DFT results

* Si–N scission by H₃PO₄(aq) at Si(NH₂)₂-NH in cyclo-Si(NH₂)₂NH(SiH₂NH)₂ (Si3N4 cluster model), associative attack at 1 molar etchant, with 3 more water molecules included explicitly: LC-ωPBE-D3(BJ)/SMD//B3LYP-D4 (remark: this method missed its lab check) relative Gibbs energy of the pre-reactive complex (25 °C, separated reactants as zero) -14.4 kJ/mol, relative Gibbs energy of TS1 (Si-O formation, 25 °C, separated reactants taken as zero) -1.3 kJ/mol, Gibbs free energy at 25 °C of adduct intermediate Int1 referenced to the infinitely separated reactants -28.0 kJ/mol, relative free energy at 25 °C of the adduct formed as the second intermediate, with the sum of the isolated reactants set to zero -50.6 kJ/mol, ΔG‡ for Si-N bond cleavage via TS3 measured from the separated reactants at 25 °C -35.0 kJ/mol, product-complex free energy at 25 °C, referenced to the free reactants -102.2 kJ/mol
* the aqueous cleavage of the Ge-H bond of Ge(GeH3)F2-H (a cluster model of germanium) by HF2⁻, 3 further explicit waters, etchant at 1 mol/L, associative path: ωB97M-V/C-PCM//B3LYP-D4 (remark: this method missed its lab check) relative Gibbs energy of the pre-reactive complex (25 °C, separated reactants as zero) 15.0 kJ/mol, Gibbs free energy at 25 °C of adduct intermediate Int1 referenced to the infinitely separated reactants 8.6 kJ/mol, relative free energy at 25 °C of the adduct formed as the second intermediate, with the sum of the isolated reactants set to zero 62.7 kJ/mol, Gibbs energy of the third transition state relative to the separated reactants (Ge-H breaks and H transfer, 25 °C) 100.3 kJ/mol, product-complex free energy at 25 °C, referenced to the free reactants -38.2 kJ/mol
* the aqueous cleavage of the Al-N bond of Al(OH)2(H2O)-NHAl(OH)2(H2O) (a cluster model of AlN) by HF2⁻ with NH4⁺, 3 further explicit waters, etchant at 1 mol/L, its parts already together, a path on which the metal first binds the new group: ωB97M-V/C-PCM//B3LYP-D4 (remark: this method missed its lab check; includes the metal's uptake of water; the metal may hold too few waters; forms with a further bridge, which can be much lower, were left out) relative Gibbs energy of the pre-reactive complex (25 °C, separated reactants as zero) -5.8 kJ/mol, relative Gibbs energy of TS1 (Al-F bond forming and H transfer, 25 °C, separated reactants taken as zero) 23.0 kJ/mol, G(first intermediate) − G(separated reactants) at 25 °C (intermediate with the bond intact and a new non-water group on the metal) -36.6 kJ/mol, Gibbs energy at 25 °C of the second transition state, where the aluminum–fluorine bond forms, referenced to infinitely separated reactants -16.4 kJ/mol, ΔG of the second intermediate vs. separated reactants (bond intact, new ligand other than H2O on the metal, 25 °C) -72.3 kJ/mol, ΔG‡ for Al-N bond cleavage via TS3 measured from the separated reactants at 25 °C -39.6 kJ/mol
* the aqueous cleavage of the Si-Ge bond of Si(OSiH3)3-GeH3 (a cluster model of SiGe under its native oxide) by OH⁻, 3 further explicit waters, etchant at 1 mol/L, associative path: PBE0-D3(BJ)/SMD//B3LYP-D4 (remark: this method missed its lab check) relative Gibbs energy of the pre-reactive complex (25 °C, separated reactants as zero) 36.9 kJ/mol, relative Gibbs energy of TS1 (Si-O formation, 25 °C, separated reactants taken as zero) 51.3 kJ/mol, Gibbs free energy at 25 °C of adduct intermediate Int1 referenced to the infinitely separated reactants 8.2 kJ/mol, free energy of the second transition state (Si–Ge bond breaking) relative to the isolated reactants at 25 °C 18.1 kJ/mol, Gibbs free energy of the second intermediate (bond cleaved, new group on the central atom) relative to the separated reactants at 25 °C -32.7 kJ/mol, free energy of the H-transfer transition state TS3 relative to the isolated reactants at 25 °C -24.9 kJ/mol
* aqueous cleavage of the Si-O bond of C6H18O3Si3 (SMILES C[Si]1(C)O[Si](C)(C)[O:2][Si:1](C)(C)O1, between its mapped atoms) by OH⁻, associative attack at 1 molar etchant, with 3 more water molecules included explicitly: PBE0-D3(BJ)/SMD//B3LYP-D4 (remark: this method missed its lab check) relative Gibbs energy of the pre-reactive complex (25 °C, separated reactants as zero) 42.2 kJ/mol, relative Gibbs energy of TS1 (Si-O formation, 25 °C, separated reactants taken as zero) 71.9 kJ/mol, free energy of the adduct intermediate relative to the isolated reactants at 25 °C 63.8 kJ/mol, free energy of the second transition state (Si–O bond breaking) relative to the isolated reactants at 25 °C 74.0 kJ/mol, product-complex free energy at 25 °C, referenced to the free reactants 0.6 kJ/mol
* aqueous cleavage of the Si-N bond of Si(NH2)2F-NHSiH3 (a cluster model of silicon nitride) by NH2OH (by its O), associative attack at 1 molar etchant, with 3 more water molecules included explicitly: ωB97M-V/SMD//B3LYP-D4 (remark: this method missed its lab check) relative Gibbs energy of the pre-reactive complex (25 °C, separated reactants as zero) 23.1 kJ/mol, relative Gibbs energy of TS1 (Si-O formation, 25 °C, separated reactants taken as zero) 41.8 kJ/mol, Gibbs free energy at 25 °C of adduct intermediate Int1 referenced to the infinitely separated reactants 32.0 kJ/mol, relative Gibbs energy of TS2 (hydrogen transfer, 25 °C, separated reactants as zero) 35.3 kJ/mol, relative free energy at 25 °C of the adduct formed as the second intermediate, with the sum of the isolated reactants set to zero 33.7 kJ/mol, Gibbs free energy of the third intermediate (adduct) relative to the separated reactants at 25 °C -22.1 kJ/mol
* the aqueous cleavage of the Zr-O bond of Zr(OH)2F-OZr(OH)3 (a cluster model of ZrO2) by water, 3 further explicit waters, in pure water, hydrolysis: ωB97M-V/SMD//B3LYP-D4 (remark: this method missed its lab check; includes the metal's uptake of water; the metal may hold too few waters; forms with a further bridge, which can be much lower, were left out) relative Gibbs energy of the pre-reactive complex (25 °C, separated reactants as zero) -93.9 kJ/mol, G(TS) − ΣG(isolated reactants) for Zr–O bond cleavage at 25 °C -36.9 kJ/mol, product-complex free energy at 25 °C, referenced to the free reactants -57.4 kJ/mol
* the aqueous cleavage of the Si-N bond of Si(OSiH3)2(NH2)-NHSiH3 (a cluster model of silicon oxynitride) by water, 3 further explicit waters, in pure water, associative path: r²SCAN-D4/SMD//B3LYP-D4 (remark: this method missed its lab check) relative Gibbs energy of the pre-reactive complex (25 °C, separated reactants as zero) 13.2 kJ/mol, ΔG‡(TS1) relative to separated reactants (Si–O formation + 3 H transfers, 25 °C) 66.7 kJ/mol, Gibbs free energy at 25 °C of adduct intermediate Int1 referenced to the infinitely separated reactants -10.6 kJ/mol, relative Gibbs energy of TS2 (2 H transfers, 25 °C, separated reactants = 0) 30.8 kJ/mol, relative free energy at 25 °C of the adduct formed as the second intermediate, with the sum of the isolated reactants set to zero 8.8 kJ/mol, product-complex free energy at 25 °C, referenced to the free reactants -41.9 kJ/mol
* aqueous reaction of water with the GaAs model cluster Ga(OH)₂(H₂O)-AsH₂ that breaks the Ga–As bond, hydrolysis in pure water, 3 additional explicit water molecules: ωB97M-V/SMD//B3LYP-D4 (remark: this method missed its lab check; includes the metal's uptake of water; the metal may hold too few waters) relative Gibbs energy of the pre-reactive complex (25 °C, separated reactants as zero) 0.4 kJ/mol, free energy of activation for step 1 (hydrogen transfer) relative to the separate reactants at 25 °C 76.9 kJ/mol, Gibbs energy of the reaction intermediate referenced to the infinitely separated reactants (bond still intact, nothing newly coordinated to the metal except water, 25 °C) 30.1 kJ/mol, product-complex free energy at 25 °C, referenced to the free reactants 1.5 kJ/mol
* aqueous cleavage of the Si-H bond of Si(SiH3)3-H (a cluster model of silicon) by two HF, 3 additional explicit water molecules, 1 M preassociated etchant, direct pathway without adduct formation: ωB97M-V/SMD//B3LYP-D4 (remark: this method missed its lab check) relative Gibbs energy of the pre-reactive complex (25 °C, separated reactants as zero) 33.4 kJ/mol, Gibbs energy of activation Δ‡G from separated reactants (silicon–fluorine bond formation, silicon–hydrogen bond cleavage and 5 hydrogen transfers, T = 25 °C) 101.2 kJ/mol, product-complex free energy at 25 °C, referenced to the free reactants -18.9 kJ/mol
* ethylenediamine-assisted hydrolysis of the Si–O bond in SiF₃-OSiH₃ (SiO₂ cluster model) in aqueous solution, associative attack at 1 molar etchant, with 3 more water molecules included explicitly: r²SCAN-D4/SMD//B3LYP-D4 (remark: this method missed its lab check) relative Gibbs energy of the pre-reactive complex (25 °C, separated reactants as zero) 28.3 kJ/mol, Gibbs free energy at 25 °C of adduct intermediate Int1 referenced to the infinitely separated reactants -57.9 kJ/mol, G(TS2) − G(separated reactants) for the Si–O bond-forming and H-transfer step at 25 °C -14.3 kJ/mol, relative free energy at 25 °C of the adduct formed as the second intermediate, with the sum of the isolated reactants set to zero -48.4 kJ/mol, Gibbs energy ΔG at 25 °C of transition state 3 (silicon–oxygen bond cleavage accompanied by hydrogen transfer) referenced to infinitely separated reactants -16.2 kJ/mol, product-complex free energy at 25 °C, referenced to the free reactants -58.9 kJ/mol
* aqueous cleavage of the Si-Si bond of SiF-Si at a corner of a ten-atom cage cut from silicon and capped with H, as on a (111) face (a cluster model of silicon) by water, in neat water with 3 additional explicit waters, associative route: r²SCAN-D4/SMD//B3LYP-D4 (remark: this method missed its lab check) relative Gibbs energy of the pre-reactive complex (25 °C, separated reactants as zero) 22.4 kJ/mol, relative Gibbs energy of TS1 (Si-O formation, 25 °C, separated reactants taken as zero) 75.9 kJ/mol, free energy of the adduct intermediate relative to the isolated reactants at 25 °C 64.7 kJ/mol, free energy of the second transition state (Si–Si bond breaking, 2 hydrogen transfers) with respect to the isolated reactants at 25 °C 101.9 kJ/mol, product-complex free energy at 25 °C, referenced to the free reactants -50.8 kJ/mol